DFT results

Within r2SCAN, the (11$\bar{2}$0) surface of RhTaBaO$_{6}$ (space group P312, no. 149) (film thickness 10.5 Å) is found to have a mean distance to the nearest neighbour of 1.956 Å, a distance between the film's outermost nuclei of 10.40 Å and a shortest distance between two atoms of 1.698 Å.

the NdCo2As2 (101) surface (space group I4/mmm) (slab thickness = 3.7 Å) was studied in PBEsol, where its mean distance to the nearest neighbour equals 2.377 Å, its distance between the film's outermost nuclei equals 2.797 Å and its shortest distance between two atoms equals 2.268 Å.

A (001) surface slab of Zn$_{3}$Fe$_{4}$ (t$_{film}$ ≈ 10 Å, surface ∥ parent {100}_cubic, outermost Zn → In) was studied in PBEsol, where its mean distance to the nearest neighbour equals 2.499 Å, its height between the outermost atoms equals 8.961 Å and its distance from a replaced site to the nearest atom of the rest of the film equals 2.730 Å.

The (010) surface of LaTeO$_{4}$F (space group C2/m, no. 12) (film thickness 7.6 Å) was studied in HSE06, where its mean distance to the nearest neighbour equals 1.957 Å, its distance between the film's outermost nuclei equals 6.490 Å and its shortest distance between two atoms equals 1.799 Å.

The (001) surface of MgPd2As (space group Cmcm) (14.4 Å film) was studied in r2SCAN, where its mean distance to the nearest neighbour equals 2.553 Å, its distance between the film's outermost nuclei equals 13.36 Å and its shortest distance between two atoms equals 2.432 Å.

Within r2SCAN, the (100) surface of Pb$_{2}$CsCl$_{5}$ (space group Immm, no. 71) (film thickness 6.5 Å) is found to have a mean distance to the nearest neighbour of 2.910 Å, a distance between the film's outermost nuclei of 6.058 Å and a shortest distance between two atoms of 2.725 Å.

Within r2SCAN, the (110) surface of VZr$_{2}$Hf$_{2}$N$_{5}$ (space group C2/m, no. 12) (film thickness 11.9 Å) (remark: doubtful) is found to have a mean distance to the nearest neighbour of 2.128 Å, a distance between the film's outermost nuclei of 11.16 Å and a shortest distance between two atoms of 1.965 Å.

Within HSE06, the (110) surface of Zn$_{2}$HgS$_{3}$ (space group Cmc2$_{1}$, no. 36) (film thickness 7.6 Å) is found to have a mean distance to the nearest neighbour of 2.311 Å, a distance between the film's outermost nuclei of 7.017 Å and a shortest distance between two atoms of 2.237 Å.

Within HSE06, the (100) surface of cesium calcium tribromide (space group Cmcm, no. 63) (film thickness 4.3 Å) is found to have a mean distance to the nearest neighbour of 2.936 Å, a distance between the film's outermost nuclei of 3.734 Å and a shortest distance between two atoms of 2.704 Å.

Within PBEsol, the (0001) surface of Co$_{3}$Ta (space group P6$_{3}$/mmc, no. 194) (film thickness 4.1 Å) is found to have a mean distance to the nearest neighbour of 2.428 Å, a distance between the film's outermost nuclei of 1.987 Å and a shortest distance between two atoms of 2.428 Å.

Within rVV10, an atomically thin sheet of chromium thiochloride (space group P3m1, no. 156) (1 ML) is found to have a mean distance to the nearest neighbour of 2.400 Å, a height between the outermost atoms of 2.766 Å and a lattice constant a of 3.449 Å.

Within PBEsol, the (001) surface of Ba2CoN2 (space group I4/mmm) (19.0 Å film) is found to have a mean distance to the nearest neighbour of 2.154 Å, a distance between the film's outermost nuclei of 16.40 Å and a shortest distance between two atoms of 1.693 Å.

Within r2SCAN, the (110) surface of monoclinic Pt$_{3}$Si (film thickness 13.6 Å) is found to have a mean distance to the nearest neighbour of 2.369 Å, a distance between the film's outermost nuclei of 11.68 Å and a shortest distance between two atoms of 2.334 Å.

The (110) surface of NiIrScY (space group F$\bar{4}$3m, no. 216) (film thickness 9.2 Å) was studied in r2SCAN, where its mean distance to the nearest neighbour equals 2.674 Å, its distance between the film's outermost nuclei equals 7.497 Å and its shortest distance between two atoms equals 2.614 Å.

Within r2SCAN, the (10$\bar{1}$0) surface of Co$_{4}$WTa (space group P6$_{3}$mc, no. 186) (film thickness 12.1 Å) is found to have a mean distance to the nearest neighbour of 2.409 Å, a distance between the film's outermost nuclei of 10.92 Å and a shortest distance between two atoms of 2.209 Å.

Within HSE06, the (010) surface of Ga3Al2PAs4 (space group Cm) (8.0 Å film) is found to have a mean distance to the nearest neighbour of 2.399 Å, a distance between the film's outermost nuclei of 6.529 Å and a shortest distance between two atoms of 2.325 Å.

The (100) surface of MoNi5 (space group Cmmm) (7.1 Å film) was studied in r2SCAN, where its mean distance to the nearest neighbour equals 2.410 Å, its distance between the film's outermost nuclei equals 5.407 Å and its shortest distance between two atoms equals 2.390 Å.

Within PBEsol, the (010) surface of SbGaS$_{2}$Te (space group Cc, no. 9) (film thickness 18.6 Å) is found to have a mean distance to the nearest neighbour of 2.384 Å, a distance between the film's outermost nuclei of 17.60 Å and a shortest distance between two atoms of 2.230 Å.

The (001) surface of NiMoSi (space group Pnma, no. 62) (film thickness 10.4 Å) was studied in r2SCAN, where its mean distance to the nearest neighbour equals 2.350 Å, its distance between the film's outermost nuclei equals 9.211 Å and its shortest distance between two atoms equals 2.233 Å.

Within PBEsol, a (010) film of Mg2ZnSi (about 8 Å thick (on the ordered crystal's own axes), with Cd for the outermost Mg) is found to have a mean distance to the nearest neighbour of 2.541 Å, a height between the outermost atoms of 6.352 Å and a distance from a replaced site to the nearest atom of the rest of the film of 2.546 Å.

Within r2SCAN, the (100) surface of IrTaCa (space group P4/nmm, no. 129) (film thickness 6.7 Å) is found to have a mean distance to the nearest neighbour of 2.731 Å, a distance between the film's outermost nuclei of 4.393 Å and a shortest distance between two atoms of 2.433 Å.

A (110) surface slab of InZnPt (around 11 angstroms thick, outermost indium swapped out for tin) was studied in PBEsol, where its mean distance to the nearest neighbour equals 2.601 Å, its height between the outermost atoms equals 8.956 Å and its distance from a replaced site to the nearest atom of the rest of the film equals 2.637 Å.

Within HSE06, the (11$\bar{2}$0) surface of ScY$_{2}$N$_{3}$ (space group P$\bar{3}$m1, no. 164) (film thickness 8.4 Å) is found to have a mean distance to the nearest neighbour of 2.234 Å, a distance between the film's outermost nuclei of 6.695 Å and a shortest distance between two atoms of 2.127 Å.

The (010) surface of InRbP (space group C2/m, no. 12) (film thickness 6.2 Å) was studied in HSE06, where its mean distance to the nearest neighbour equals 2.763 Å, its distance between the film's outermost nuclei equals 5.282 Å and its shortest distance between two atoms equals 2.444 Å.

Within HSE06, the (11$\bar{2}$0) surface of HgCd$_{2}$MgTe$_{4}$ (space group P3m1, no. 156) (film thickness 11.5 Å) is found to have a mean distance to the nearest neighbour of 2.782 Å, a distance between the film's outermost nuclei of 9.636 Å and a shortest distance between two atoms of 2.722 Å.

The (10$\bar{1}$0) surface of Pd$_{3}$Sc$_{2}$Mg (space group P$\bar{3}$m1, no. 164) (film thickness 4.0 Å) was studied in r2SCAN, where its mean distance to the nearest neighbour equals 2.635 Å, its distance between the film's outermost nuclei equals 2.808 Å and its shortest distance between two atoms equals 2.575 Å.

The (100) surface of YPd2Ga (space group Pnma) (7.3 Å film) was studied in r2SCAN, where its mean distance to the nearest neighbour equals 2.612 Å, its distance between the film's outermost nuclei equals 6.072 Å and its shortest distance between two atoms equals 2.484 Å.

The (001) surface of PtGeTe (space group P213) (9.4 Å film) was studied in r2SCAN, where its mean distance to the nearest neighbour equals 2.501 Å, its distance between the film's outermost nuclei equals 7.970 Å and its shortest distance between two atoms equals 2.382 Å.

The (100) surface of Al$_{5}$Ag$_{4}$ (space group I4/mmm, no. 139) (film thickness 12.8 Å) was studied in r2SCAN, where its mean distance to the nearest neighbour equals 2.768 Å, its distance between the film's outermost nuclei equals 11.44 Å and its shortest distance between two atoms equals 2.702 Å.

The (111) surface of Ga$_{2}$Au (space group Fm$\bar{3}$m, no. 225) (film thickness 14.0 Å) was studied in r2SCAN, where its mean distance to the nearest neighbour equals 2.627 Å, its distance between the film's outermost nuclei equals 12.15 Å and its shortest distance between two atoms equals 2.609 Å.

The (11$\bar{2}$0) surface of CdScCsBr$_{6}$ (space group P312, no. 149) (film thickness 7.0 Å) was studied in PBEsol, where its mean distance to the nearest neighbour equals 2.645 Å, its distance between the film's outermost nuclei equals 6.800 Å and its shortest distance between two atoms equals 2.452 Å.

Within r2SCAN, the (010) surface of In$_{4}$Sr$_{3}$Ge$_{2}$ (space group C2/m, no. 12) (film thickness 9.2 Å) is found to have a mean distance to the nearest neighbour of 2.914 Å, a distance between the film's outermost nuclei of 7.507 Å and a shortest distance between two atoms of 2.671 Å.